## t-phase ZrO2 (P42/nmc) with 6.25% Y (cation-site basis) and 1.56% compensating O vacancies (O-site basis), film constrained in plane to the (001) net of the polar phase, biaxially strained by -3%, own lowest-energy orientation, alloy modeled by one Zr30Y2O63 SQS
r2SCAN+rVV10 results
effective coordination of Y atoms: 7.6
mean bond length at Y sites: 2.294 Å
effective coordination of Zr atoms: 6.7
mean bond length at Zr sites: 2.143 Å
effective coordination of O atoms: 3.4
mean bond length at O sites: 2.151 Å

## polar orthorhombic (space group No. 29) Hf0.5Zr0.5O2 co-substituted with Y (6.25% of cation sites) and Sc (6.25% of cation sites) plus compensating O-site vacancies (3.12% of O sites), zero pressure, one Hf14Zr14Y2Sc2O62 SQS
r2SCAN+rVV10 results
remark: the polar phase is strongly distorted
effective coordination of Y atoms: 7.1
mean bond length at Y sites: 2.295 Å
effective coordination of Hf atoms: 6.6
mean bond length at Hf sites: 2.127 Å
effective coordination of Zr atoms: 6.5
mean bond length at Zr sites: 2.146 Å

## polar orthorhombic (Pca21) HfO2 with Y on 6.25% of the cation sites and compensating vacancies on 1.56% of the O sites, film orientation (001), +2% biaxial strain, Hf30Y2O63 simulation cell, one quasi-random structure
r2SCAN+rVV10 results
effective coordination of Y atoms: 6.3
mean bond length at Y sites: 2.273 Å
effective coordination of Hf atoms: 6.5
mean bond length at Hf sites: 2.140 Å
effective coordination of O atoms: 3.3
mean bond length at O sites: 2.145 Å